Calculated properties

When TaCoNi in I4mm is calculated with PBEsol+SOC, the magnetic moment is 0.10 μB per atom. When Fe1 Pd2 S1 Se1 in No. 46 is calculated with HSE, the density of states within about 0.4 eV of the Fermi level is 0.257 states/eV per atom.